{"compound": "BaRuO4", "space_group": "Pna21", "method": "r²SCAN", "maximum atomic magnetic moment μ_max [μ_B]": 0.79, "saturation magnetization [T]": 0.00, "E(lowest non-FM order) − E(FM) [meV per magnetic atom]": -6}
{"compound": "Lu3Y4Pd4", "space_group": "I4/mmm, #139", "method": "r²SCAN", "remark": "the magnetic order is undecided", "maximum atomic magnetic moment μ_max [μ_B]": 0.25, "saturation magnetization [T]": 0.00, "spin polarization ratio at the Fermi energy (absolute value) [%]": 0.00, "E(lowest non-FM order) − E(FM) [meV per magnetic atom]": -2}
{"compound": "ZnCoS2", "space_group": "I-42d, #122", "method": "r2SCAN+rVV10", "maximum atomic magnetic moment μ_max [μ_B]": 2.24, "saturation magnetization [T]": 0.00, "E(lowest non-FM order) − E(FM) [meV per magnetic atom]": -120}
{"compound": "In8Ga6AlMoF32", "space_group": "P-1, #2", "method": "r²SCAN", "remark": "the magnetic order is undecided", "maximum atomic magnetic moment μ_max [μ_B]": 1.69, "saturation magnetization [T]": 0.05, "E(lowest non-FM order) − E(FM) [meV per magnetic atom]": 0.0}
{"compound": "RaTi4O3N3", "space_group": "I4/mmm, #139", "method": "r²SCAN", "maximum atomic magnetic moment μ_max [μ_B]": 0.13, "saturation magnetization [T]": 0.02, "spin polarization ratio at the Fermi energy (absolute value) [%]": 1}
{"compound": "Ba2AgO3", "space_group": "Immm, #71", "method": "r2SCAN+rVV10", "maximum atomic magnetic moment μ_max [μ_B]": 0.13, "saturation magnetization [T]": 0.00, "E(lowest non-FM order) − E(FM) [meV per magnetic atom]": -8}
{"compound": "NaCa3Mn8O16", "space_group": "Pm, #6", "method": "r2SCAN+U", "maximum atomic magnetic moment μ_max [μ_B]": 3.36, "saturation magnetization [T]": 0.00, "E(lowest non-FM order) − E(FM) [meV per magnetic atom]": -21}
{"compound": "CuAl2O4", "space_group": "I4_1/amd, #141", "method": "r2SCAN+U+rVV10", "maximum atomic magnetic moment μ_max [μ_B]": 0.75, "saturation magnetization [T]": 0.00, "E(lowest non-FM order) − E(FM) [meV per magnetic atom]": -4}
{"compound": "LiY7Cu16O32", "space_group": "P1, #1", "method": "HSE06", "remark": "the magnetic order is undecided", "maximum atomic magnetic moment μ_max [μ_B]": 0.71, "saturation magnetization [T]": 0.04, "E(lowest non-FM order) − E(FM) [meV per magnetic atom]": -1}
{"compound": "CoNiSi", "space_group": "Pmc2_1, #26", "method": "r²SCAN", "maximum atomic magnetic moment μ_max [μ_B]": 1.13, "saturation magnetization [T]": 0.00, "spin polarization ratio at the Fermi energy (absolute value) [%]": 0.00, "E(lowest non-FM order) − E(FM) [meV per magnetic atom]": -7}
{"compound": "CuNbO4", "space_group": "I41md", "method": "r²SCAN", "maximum atomic magnetic moment μ_max [μ_B]": 0.96, "saturation magnetization [T]": 0.00, "E(lowest non-FM order) − E(FM) [meV per magnetic atom]": -63}
{"compound": "La4Gd12Al16O47", "space_group": "Pm, #6", "method": "r²SCAN", "remark": "the magnetic order is undecided", "maximum atomic magnetic moment μ_max [μ_B]": 6.87}
{"compound": "Ti6V4Fe3Ir3Bi2", "space_group": "I-4m2, #119", "method": "r²SCAN", "remark": "the magnetic order is undecided", "maximum atomic magnetic moment μ_max [μ_B]": 2.05, "saturation magnetization [T]": 0.00, "spin polarization ratio at the Fermi energy (absolute value) [%]": 0.00}
{"compound": "ScFe2Sn", "space_group": "I4/mmm, #139", "method": "r²SCAN", "maximum atomic magnetic moment μ_max [μ_B]": 2.51, "saturation magnetization [T]": 0.00, "spin polarization ratio at the Fermi energy (absolute value) [%]": 0.00, "E(lowest non-FM order) − E(FM) [meV per magnetic atom]": -12}
{"compound": "Ta6V13WS38", "space_group": "P-3, #147", "method": "r²SCAN", "remark": "the magnetic order is undecided", "maximum atomic magnetic moment μ_max [μ_B]": 1.49, "saturation magnetization [T]": 0.00, "spin polarization ratio at the Fermi energy (absolute value) [%]": 0.00}
{"compound": "AgTa2F12", "space_group": "P-1, #2", "method": "r2SCAN+rVV10", "remark": "the magnetic order is undecided", "maximum atomic magnetic moment μ_max [μ_B]": 0.62, "saturation magnetization [T]": 0.06}